Crystal; Space group; Case; Functional; Remark; Result
LiVCoAl; F-43m; -2.4% biaxial strain in the (001) plane; PET-OMat-S (machine-learned potential); -; "strain-induced change in total energy 11.08 meV/atom; average in-plane stress (tensile positive) -6.301 GPa"
RbLiSe; P4/nmm; -; LDA; -; formation energy per atom -1.25 eV atom⁻¹
ordered In0.6Al0.4P0.8Sb0.2; Imm2, orthorhombic; uniaxial strain ∥ [100]: -0.8%; HSE06; without LO-TO splitting; highest phonon wavenumber at q = 0 (without LO–TO splitting) 420 cm⁻¹
ZnAlPSe; R3m; -; PBEsol; -; Debye temperature from elastic constants 368.7 K
AgAl7; Cmmm, orthorhombic; in the unit cell of CuAl7; HISS; -; DOS within ~0.2 eV of EF 0.263 states/eV per atom
Sn2Ge2PAs3; C2; -; HSE06; -; formation energy per atom 0.17 eV atom⁻¹
TlGa2AlAs4; I-42m; -; PBEsol; doubtful: the gap is so narrow that the bands may be crossed or inverted; computed smallest direct gap 0.132 eV
HfTaSi; Ima2, orthorhombic; -; HSE12; -; computed bandgap 0.00 eV